Calculated properties

Ga2PAs [#8] | PBEsol | crystal density 4.776 g/cc | average nearest-neighbor distance 2.384 Å | a 14.55 Å | cell parameter along the b axis 3.913 Å | c-axis length 9.347 Å | β angle of the conventional unit cell 105.9 deg